Q: What does HSE12 give for Ba2IrCuO6 (I4/m) (remark: not the ground state)?
A: The largest local spin magnetic moment μ_spin is 1.461 μ_B.

Q: What does DFT-LDA give for Br3CsMn (P63/mmc) (remark: not the ground state)?
A: The largest local spin magnetic moment μ_spin is 4.253 μ_B.
Experiment gives it an ordered moment of 3.5 μB (CsNiCl3 type, for Mn, 4.5 K).

Q: What does HSE06 hybrid DFT give for Eu2O2S (P-3m1)?
A: The largest local spin magnetic moment μ_spin is 5.963 μ_B.

Task: estimate the r²SCAN+rVV10 result for the (100) surface of Au8Co (I4/mmm) (film thickness 17.4 Å) (remark: not the ground state).
Answer: largest local spin magnetic moment μ_spin 2.337 μ_B

Task: estimate the TASK result for MnO4U (Imma).
Answer: largest local spin magnetic moment μ_spin 4.403 μ_B

Q: What does HSE06 hybrid DFT give for Ni_Co in inverse Heusler CoFe2Si (site fraction 1/8)?
A: The largest local spin magnetic moment μ_spin is 3.064 μ_B.

Q: What does vdW-DF2 give for a sheet of MgMn2Cl6 (C2/m) (2 layers) (remark: not the ground state)?
A: The largest local spin magnetic moment μ_spin is 4.452 μ_B.

Task: estimate the r²SCAN+rVV10 result for F4FeMg (C2/c).
Answer: largest local spin magnetic moment μ_spin 3.715 μ_B